Simulation summary

crystal & space group & case & functional & result \\
\hline
orthorhombic Ac$_3$C$_4$ & Cmmm & - & DFT (r2SCAN) & energy of formation 0.0 eV/atom \\
monoclinic LiGe$_2$Br$_5$ & Cm & - & DD-RSH-CAM with spin-orbit coupling & calculated excess of the least direct gap over the band gap by DD-RSH-CAM 0.06 eV \\
KTlCdSe3 & Cc & - & r2SCAN+rVV10 & volume 31 Å³/atom \\
CsGe7P15 & R3m & temperature: 900, bands: hse06, carriers: electrons, doping: 19 & strained cells' stresses (r2SCAN+rVV10) & longitudinal modulus, as AMSET was given it 94 GPa \\
Cs2PdI2Cl4 & No. 139 & - & strained cells' stresses (r2SCAN+rVV10) & longitudinal modulus, as AMSET was given it 34 GPa \\
orthorhombic CsSrInS$_3$ & Cmcm & - & vdW-DF3-opt2 & density 3.80 g/cm³; energy above competing phases 65 meV/atom \\
rhombohedral Ag$_6$Cd$_3$Sb$_4$Se$_9$S$_3$ & R3 & - & hybrid DFT (HSE06) & calculated band gap 1.5 eV \\
tetragonal PrHg$_6$ & P4/mmm & - & DFT (r2SCAN) & density 12.22 g/cm³; energy above competing phases 22 meV/atom; states at Fermi level 0.48 per eV per atom \\
BiInWO6 & Pna21 & - & DFT (r2SCAN) & density 8.44 g/cm³; energy above competing phases 17 meV/atom; cohesive energy 5.21 eV/atom \\
CsCl-type TaW & - & spin-orbit: if heavy & the bands' velocities (r2SCAN, with PBEsol's spin-orbit correction) & plasma energy in r2SCAN, with any correction for spin-orbit coupling 7.86 eV \\
O1-NiO$_2$ & P$\bar{3}$m1 & - & r2SCAN+rVV10 & net moment 0.0 μB/atom \\
cubic LuIr$_3$B & Pm$\bar{3}$m & - & SCAN & energy of formation -0.7 eV/atom \\
Pt2SnO6 & C2/m & - & hybrid DFT (HSE06) & calculated least direct gap 1.85 eV; density 8.48 g/cm³; energy above competing phases 36 meV/atom \\
cubic RbGe & P$\bar{4}$3n & - & hybrid DFT (HSE06) & calculated band gap 1.7 eV \\
monoclinic Y$_4$Cr$_2$TaSbO$_{14}$ & C2/m & - & r2SCAN+U & share of the positive part of the expansion at 300 K that modes with a negative Grüneisen parameter cancel, by r2SCAN+U 0.00 % \\
PdF2-type CoF$_2$(111) surface & - & - & DFT (r2SCAN) & ionization energy 6.3 eV \\
CaCrP2O7 & P-1 & element: Ca & a learned potential, harmonic, on a structure that the potential relaxed and DFT didn't & lowest optical phonon at Γ (negative if imaginary) by a learned potential 69 cm⁻¹; highest phonon at Γ without the LO shift by a learned potential 1194 cm⁻¹; lowest phonon among the waves that double the cell (negative if imaginary) by a learned potential 53 cm⁻¹; most imaginary phonon (negative, or 0 if there is none) by a learned potential 0 cm⁻¹; top of the phonon spectrum by a learned potential 1252 cm⁻¹; mean phonon frequency by a learned potential 497 cm⁻¹ \\
tetragonal MnCu$_2$ & I4/mmm & - & DFT (r2SCAN) & net moment 1.3 μB/atom \\
rhombohedral Y$_2$ThGe$_4$Si$_8$O$_4$ & R$\bar{3}$m & temperature: 300 & Boltzmann equation in r2SCAN & mean lattice thermal conductivity at 300 K by the Boltzmann equation in r2SCAN 15.68 W/(m K); lattice thermal conductivity in r2SCAN at 300 K in the worst direction 5.76 W/(m K); ratio of the lattice thermal conductivity in r2SCAN at 300 K in the best direction to that in the worst 3.6; mean width of the phonons, as a share of their frequency, in r2SCAN at 300 K 1.0 %; share of the lattice thermal conductivity that is tunnelling between modes at 300 K by the Boltzmann equation in r2SCAN 1.94 % \\
monoclinic Li$_2$NiGeO$_4$ & P2/c & - & DFT (r2SCAN) & bulk modulus 140 GPa \\
monoclinic CsNiO$_2$ & C2/m & temperature: 300 & r2SCAN+U & share of the heat-carrying phonons' scattering that is by four-phonon collisions at 300 K by the Boltzmann equation in r2SCAN+U 20.1 %; free path beyond which half of the heat is carried at 300 K by the Boltzmann equation in r2SCAN+U 8.5 nm \\
BiZnAlSe4 & P4/nnc & wavelength: 355, thickness: 2000, diameter: 80, bias: 5, gap: HSE06, bands: semilocal & HSE06, with r2SCAN's spin-orbit correction & calculated band gap in the photodiode 0.84 eV \\
hexagonal Ba$_3$Ir$_2$O$_9$ & P6$_3$/mmc & - & DFT (r2SCAN) & shear modulus 21 GPa; Young's modulus 56 GPa \\
hexagonal BaPt$_5$(11$\bar{2}$0) surface & P6/mmm & - & DFT (r2SCAN) & surface energy 1.5 J/m2 \\